Calculated properties

With HSE06 hybrid DFT, we obtain for As on Si's site next to interstitial F in diamond cubic Si (Fd-3m) (charge +1, spin 1/2, about Cs symmetry, nucleus: Si with 4 Si at 2.35 to 2.36 Å, 4.4 Å from the atom with the most spin) (remark: this charge is never the stable one; probably depends on the cell's size; the isotropic part lacks core polarization) a principal ²⁹Si hyperfine value (smallest in size) of -22.0 MHz, a principal ²⁹Si hyperfine value (middle in size) of -22.4 MHz and a principal ²⁹Si hyperfine value (largest in size) of -22.8 MHz.
With HSE06 hybrid DFT, we obtain for a C_{Si} center in β-silicon nitride (P6₃/m, No. 176) (charge -1, spin 1/2, about C1 symmetry, nucleus: Si with 4 N at 1.72 to 1.79 Å, 3.0 Å from the atom with the most spin) (remark: this charge is never the stable one; the isotropic part lacks core polarization) a principal ²⁹Si hyperfine value (smallest in size) of -61.3 MHz, a principal ²⁹Si hyperfine value (middle in size) of -61.6 MHz and a principal ²⁹Si hyperfine value (largest in size) of -73.3 MHz.
Calculations on the V_{C}-V_{C} associate in 3C-silicon carbide (F4̄3m, No. 216) (3C polytype, charge +1, spin 1/2, about Cs symmetry, nucleus: Si with 4 C at 1.88 to 1.89 Å, 3.05 Å from the atom with the most spin, mean of 2 alike) with HSE06 hybrid DFT (remark: the isotropic part lacks core polarization) yield a principal ²⁹Si hyperfine value (smallest in size) of -14.2 MHz, a principal ²⁹Si hyperfine value (middle in size) of -14.7 MHz and a principal ²⁹Si hyperfine value (largest in size) of -21.6 MHz.
With HSE06 hybrid DFT, we obtain for the Hᵢ-Ge_{Si} associate in α-quartz silicon dioxide (P3₂21, No. 154) (charge 0, spin 1/2, about C1 symmetry, nucleus: Si with 4 O at 1.60 to 1.61 Å, 3.21 Å from the atom with the most spin) (remark: this charge is never the stable one; the isotropic part lacks core polarization) a principal ²⁹Si hyperfine value (smallest in size) of -12.8 MHz, a principal ²⁹Si hyperfine value (middle in size) of -13.1 MHz and a principal ²⁹Si hyperfine value (largest in size) of -17.9 MHz.